* Si2CGe [Pm], neutral Va_Si defect (site 8 of 8), 32-atom cell: r2SCAN+SOC mean density of states in a window of roughly ±0.4 eV centred on E_F 0.138 states/eV per atom
* Ca3PdGa3Ge2 [P31m]: HSE06 hybrid DFT mean density of states in a window of roughly ±0.4 eV centred on E_F 0.256 states/eV per atom
* Y2P2TeSe [P-1]: BLYP mean density of states in a window of roughly ±0.4 eV centred on E_F 0.225 states/eV per atom
* Ta3Mo3C4 [P4mm], neutral Mo vacancy (site 1 of 3), 40-atom cell: r2SCAN+SOC mean density of states in a window of roughly ±0.4 eV centred on E_F 0.478 states/eV per atom